Crystal; Symmetry; Case; Theory; Remark; Result
Cs2SnI6 double perovskite (1 1 1); -; t_film = 7.0 Å; HSE06@PBE; -; electron affinity 5.0 eV
GeBiSbTe4; -; sheet; DFT-PBEsol; -; "lattice constant a 4.218 Å; lattice constant b 7.315 Å; mean distance to the nearest neighbour 2.945 Å; height between the outermost atoms 11.03 Å; mean distance from Ge to its 3 nearest neighbours 2.803 Å"
Ge2SSe; #31; -; rev-vdW-DF2; -; volume 22 Å³ per atom
MgSiO3 (1 0 0); #12; t_film = 20.7 Å; DFT-PBEsol; -; electron affinity 3.3 eV
zincblende InBi (1 1 0); -; t_film = 14.5 Å; RPBE; doubtful; density of states within about 0.2 eV of the Fermi level 0.046 states/eV per atom
Bi4S3Te3; Cm; (010) surface, 8.4 Å film; DFT-r2SCAN; -; electron affinity 3.9 eV
Sn4S6TeSe; #6; -; PBE+D3(BJ); -; "mean distance from Se to its 3 nearest neighbours 2.713 Å; mean distance from Te to its 3 nearest neighbours 2.918 Å"
Ge3SSeTe (0 1 0); #8; t_film = 7.9 Å; DFT-PBEsol; -; surface energy 0.3 J/m²
HfSSe; #156; sheet, 2-layer-thick film; DFT-PBE; doubtful; electron affinity 5.1 eV
HfO2; Pca21; (100) surface, 7.8 Å film; DFT-PBE; doubtful: it includes the strain energy of another functional's geometry; surface energy 1.1 J/m²
InGaAl2O6; Cm; -; DFT-PBEsol; -; "mean electronic relative permittivity 3.734; long-wavelength refractive index (mean over directions) 1.932"
CdZn4Se5; Cm; -; DFT (LDA); -; mean electron effective mass 0.07 electron masses